Calculations on Sr₅SnS₆ in C2/m, monoclinic with DFT (PBEsol) (remark: doubtful) yield a reciprocal of the direction-averaged inverse hole effective mass of 2.068 m_0.